Computed values

RPBE//rev-vdW-DF2 run on CH2CHCCH(ads) on Mo(321) (remark: the same calculation in rev-vdW-DF2 missed its lab check on binding energies) finished: harmonic free energy of adsorption at 10 Pa (200 °C) = -2.24 eV, harmonic free energy of adsorption at 10 Pa (300 °C) = -1.93 eV, harmonic free energy of adsorption at 10 Pa (400 °C) = -1.63 eV